Calculated properties

compound, symmetry, theory, remark, net magnetic moment μ [Bohr magnetons per atom]
rhombohedral Cu2MnO6S, #146, DFT-PBEsol, doubtful, 0.30